First-principles data

## monoclinic Ni<sub>3</sub>Te<sub>2</sub> [P2<sub>1</sub>/m]
PBE results
net magnetization: 0.0 μ_B/atom

## cubic Sc<sub>3</sub>TlB [Pm-3m]
r2SCAN results
net magnetization: 0.0 μ_B/atom